{"compound": "HF-dosed-and-adsorbed Si(100)(2×1)-H (one H atop each dimer atom, 5.1 HF taken up per nm²)", "system": "periodic surface cell, 1.18 nm² in area", "method": "r2SCAN+rVV10", "remark": "a rebuilt layer, which a real surface needn't reach; this method missed its lab check on level shifts", "vacuum potential energy step change from the unmodified surface, relative to the deep-slab potential [eV]": 0.47}
{"compound": "(010) surface of β-Ga2O3, hydroxylated with 5.8 terminal and 5.8 bridging OH groups per nm², following adsorption of 2.9 HCl per nm²", "system": "periodic surface cell, 1.37 nm² in area", "method": "HSE06//r2SCAN+rVV10", "vacuum potential energy step change from the unmodified surface, relative to the deep-slab potential [eV]": 0.42}
{"compound": "pristine monoclinic ZrO2(-111) slab after adding 0.8 HF per nm² as adsorbate", "system": "periodic surface cell, 1.33 nm² in area", "method": "r2SCAN+rVV10", "vacuum potential energy step change from the unmodified surface, relative to the deep-slab potential [eV]": -0.09}
{"compound": "a rearranged form of bare monoclinic HfO2(001), after adsorbing 5.7 HF per nm²", "system": "1.05 nm² cell", "method": "r2SCAN+rVV10", "remark": "a rebuilt layer, which a real surface needn't reach", "vacuum potential energy step change from the unmodified surface, relative to the deep-slab potential [eV]": -0.36}
{"compound": "initially pristine α-MoO3(010) with HF adsorbed at 5.4 nm⁻²", "system": "periodic surface cell, 1.29 nm² in area", "method": "HSE06//r2SCAN+rVV10", "remark": "a rebuilt layer, which a real surface needn't reach; the slab may be too thin", "vacuum potential energy step change from the unmodified surface, relative to the deep-slab potential [eV]": -0.82}
{"compound": "single-layer MoS2 sheet with 2.9 sulfur atoms removed per square nanometer and 2 O put in place of each", "system": "periodic surface cell, 1.40 nm² in area", "method": "HSE06//r2SCAN+rVV10", "remark": "a rebuilt layer, which a real surface needn't reach; this coverage is unstable against its neighbours, or a lower structure was missed", "vacuum potential energy step change from the unmodified surface, relative to the deep-slab potential [eV]": 0.37}
{"compound": "previously adsorbate-free (10-10) face of AlN loaded with 6.5 HF per square nanometer", "system": "periodic surface cell, 0.93 nm² in area", "method": "rev-vdW-DF2//r2SCAN+rVV10", "vacuum potential energy step change from the unmodified surface, relative to the deep-slab potential [eV]": 2.11}
{"compound": "Cl-terminated Si0.5Ge0.5(100)-(2×1) (one Cl per dimer atom) after adsorption of 6.5 O atoms/nm²", "system": "periodic surface cell, 1.23 nm² in area", "method": "RPBE//r2SCAN+rVV10", "remark": "a rebuilt layer, which a real surface needn't reach; one random arrangement of the alloy; r2SCAN+rVV10 missed its lab check on level shifts", "vacuum potential energy step change from the unmodified surface, relative to the deep-slab potential [eV]": -0.21}
{"compound": "hydroxylated α-quartz SiO2(0001) (9.7 geminal silanols/nm²) after adsorption of 0.7 HCl/nm²", "system": "periodic surface cell, 1.44 nm² in area", "method": "RPBE//r2SCAN+rVV10", "vacuum potential energy step change from the unmodified surface, relative to the deep-slab potential [eV]": 0.14}
{"compound": "β-Si3N4(10-10) after exchange of 2.3 N/nm² for Cl at a Cl:N ratio of 3:1, starting from the bare surface", "system": "periodic surface cell, 1.32 nm² in area", "method": "r2SCAN+rVV10", "remark": "a rebuilt layer, which a real surface needn't reach", "vacuum potential energy step change from the unmodified surface, relative to the deep-slab potential [eV]": 0.14}
{"compound": "4H-SiC(0001), with one H on each top Si atom, after adsorbing 1.0 O per nm²", "system": "periodic surface cell, 0.98 nm² in area", "method": "RPBE//r2SCAN+rVV10", "remark": "on the hexagonally stacked one of this polytype's two terraces; r2SCAN+rVV10 missed its lab check on level shifts", "vacuum potential energy step change from the unmodified surface, relative to the deep-slab potential [eV]": -0.10}
{"compound": "initially clean bixbyite In2O3(111) after adsorption of 5.1 HCl/nm²", "system": "periodic surface cell, 1.78 nm² in area", "method": "HSE06//r2SCAN+rVV10", "remark": "a rebuilt layer, which a real surface needn't reach", "vacuum potential energy step change from the unmodified surface, relative to the deep-slab potential [eV]": 0.63}
{"compound": "previously adsorbate-free (10-10) face of GaN loaded with 2.0 HCl per square nanometer", "system": "periodic surface cell, 0.99 nm² in area", "method": "RPBE//r2SCAN+rVV10", "vacuum potential energy step change from the unmodified surface, relative to the deep-slab potential [eV]": 0.83}
{"compound": "initially bare anatase TiO2(101), after replacing 5.2 O per nm² by 2 Cl each", "system": "1.16 nm² cell", "method": "rev-vdW-DF2//r2SCAN+rVV10", "vacuum potential energy step change from the unmodified surface, relative to the deep-slab potential [eV]": 1.28}
{"compound": "fluorinated wurtzite ZnO(0001), with 5.6 bridging F per nm², after adsorbing 5.5 HF per nm²", "system": "1.08 nm² cell", "method": "rev-vdW-DF2//r2SCAN+rVV10", "remark": "a rebuilt layer, which a real surface needn't reach; the polar slab has an unscreened field", "vacuum potential energy step change from the unmodified surface, relative to the deep-slab potential [eV]": -1.07}
{"compound": "Br adsorbed on clean Ge(100)-p(2×2) with tilted dimers, 6.3 atoms/nm²", "system": "periodic surface cell, 1.28 nm² in area", "method": "r2SCAN+rVV10", "remark": "this method missed its lab check on level shifts", "vacuum potential energy step change from the unmodified surface, relative to the deep-slab potential [eV]": 1.04}
{"compound": "initially clean rutile SnO2(110) with 7.0 adsorbed HCl molecules per nm²", "system": "periodic surface cell, 1.29 nm² in area", "method": "rev-vdW-DF2//r2SCAN+rVV10", "remark": "a rebuilt layer, which a real surface needn't reach; sensitive to the slab's thickness", "vacuum potential energy step change from the unmodified surface, relative to the deep-slab potential [eV]": 0.33}
{"compound": "initially clean bixbyite Y2O3(111) after adsorption of 3.1 HF/nm²", "system": "periodic surface cell, 1.94 nm² in area", "method": "RPBE//r2SCAN+rVV10", "vacuum potential energy step change from the unmodified surface, relative to the deep-slab potential [eV]": -0.69}
{"compound": "clean InP(110) surface after uptake of 5.4 Cl atoms/nm²", "system": "periodic surface cell, 1.47 nm² in area", "method": "rev-vdW-DF2//r2SCAN+rVV10", "remark": "a rebuilt layer, which a real surface needn't reach; r2SCAN+rVV10 missed its lab check on level shifts", "vacuum potential energy step change from the unmodified surface, relative to the deep-slab potential [eV]": 1.45}
{"compound": "previously adsorbate-free (100) face of MgO loaded with 2.8 HBr per square nanometer", "system": "periodic surface cell, 1.41 nm² in area", "method": "HSE06//r2SCAN+rVV10", "remark": "a rebuilt layer, which a real surface needn't reach", "vacuum potential energy step change from the unmodified surface, relative to the deep-slab potential [eV]": 1.99}
{"compound": "hydroxylated h-La2O3(0001) (rearranged, surface OH) after OH → Cl substitution at 0.8 nm⁻²", "system": "periodic surface cell, 1.20 nm² in area", "method": "r2SCAN+rVV10", "vacuum potential energy step change from the unmodified surface, relative to the deep-slab potential [eV]": 0.26}